Calculated properties

amorphous InGaZnO₄ cooled from the melt at 270 K/ps, Zn atom (bonded to 4 O at 1.95 to 2.07 Å), quenched sample no. 5, free of defects / r2SCAN with semicore states (remark: such values missed their lab check; a learned potential made the glass) / nuclear quadrupole coupling constant C_Q of ⁶⁷Zn 21.0 MHz